DFT results

Crystal & Symmetry & Case & Functional & Remark & Result \\
\hline
MgZnSe2 & P-4m2 & Pb on Zn's site, an ordered alloy & r²SCAN+rVV10 & - & no. of unpaired electrons for defect charge +2 0.0; no. of unpaired electrons for defect charge +1 1; no. of unpaired electrons for defect charge 0 0.0; local magnetic moment on the Pb atom in charge state +1, within its PAW sphere 0.11 Bohr magnetons \\
Al$_7$BN$_8$ & Cm & substitutional Mn on the B site ($\mathrm{Mn_{B}}$), chemically ordered alloy & DFT-r2SCAN & - & no. of unpaired electrons for defect charge +2 2; no. of unpaired electrons for defect charge +1 3; no. of unpaired electrons for defect charge 0 4; no. of unpaired electrons for defect charge -1 5; local magnetic moment on the Mn atom in charge state +2, within its PAW sphere 1.99 Bohr magnetons; local magnetic moment on the Mn atom in charge state +1, within its PAW sphere 2.83 Bohr magnetons \\
InAl$_3$As$_4$ & P$\bar{4}$3m & interstitial C ($\mathrm{C_{i}}$), chemically ordered alloy & DFT-r2SCAN & the spin is unsure; a lower state may be missing & no. of unpaired electrons for defect charge +1 1; no. of unpaired electrons for defect charge 0 0.0; no. of unpaired electrons for defect charge -1 1; no. of unpaired electrons for defect charge -2 0.0; local magnetic moment on the C atom in charge state +1, within its PAW sphere 0.37 Bohr magnetons; local magnetic moment on the C atom in charge state -1, within its PAW sphere 0.36 Bohr magnetons \\
anatase (TiO$_2$) & - & substitutional Ni on the Ti site ($\mathrm{Ni_{Ti}}$) & DFT-r2SCAN & - & no. of unpaired electrons for defect charge +4 4 \\